With DFT-PBE, we obtain for O6SnSrTi2 (P4/mmm) (remark: doubtful) a hole mass (harmonic mean over directions) of 0.816 m_e.

Calculations on MgZn5O6 (P3m1) (-0.8% biaxial strain in the (10-10) plane) with vdW-DF (remark: doubtful: the differences between the cells may be largely numerical noise or rounding) yield an electron effective mass of 0.22 electron masses.

Calculations on GaGeHSr (P3m1) with PET-OMat-S+D3(BJ) (machine-learned potential) yield a volume of 18.7 Å³ per atom.

With r2SCAN+rVV10, we obtain for hexagonal boron nitride (uniaxially strained by +1.5% along [1-100]) (remark: doubtful) a hole mass (harmonic mean over directions) of 1.084 m_e.

With DFT-PBEsol, we obtain for spinel Ni3O4 (biaxially strained by +1% in the (001) plane) a density of states within about 0.4 eV of the Fermi level of 0.637 states/eV per atom, an energy relative to the unstrained cell of 1.345 meV/atom and a mean in-plane stress, positive in tension of 2.223 GPa.

With DFT-PBE, we obtain for chalcopyrite lithium gallium ditelluride a volume of 30.8 Å³ per atom.

Calculations on Bi2NiO6Sn (Cm) with DFT-PBEsol (remark: not the ground state) yield a density of states within about 0.2 eV of the Fermi level of 0.059 states/eV per atom, a spin polarisation near the Fermi level of -9.76 % and a largest spin moment on one atom of 1.525 μB.

Calculations on a free-standing 2D crystal of Bi2STe2 (+2% equibiaxial in-plane strain) with DFT-PBE yield an ionization energy of 5.63 eV.

Calculations on δ-niobium(III) nitride (same cell size and shape as HfN) with PBE+SOC yield a density of states within about 0.2 eV of the Fermi level of 0.547 states/eV per atom.

Calculations on BaO6SrTiZr (Pmmm) (uniaxially strained by -1.6% along [010]) with DFT-PBE yield a longest distance from Sr to its first shell of neighbours of 2.901 Å and a mean transverse strain of 0.403 %.

With rev-vdW-DF2, we obtain for WReS4 (P-6m2) a density of 7.737 g/cm³, a mean distance to the nearest neighbour of 2.411 Å, a lattice constant a of 3.181 Å, a lattice constant c of 12.21 Å and a mean distance from the W site to its 6 nearest neighbours of 2.420 Å.

With MACE-MPA-0 (machine-learned potential), we obtain for As2In3P (I-4m2) a volume of 28.6 Å³ per atom.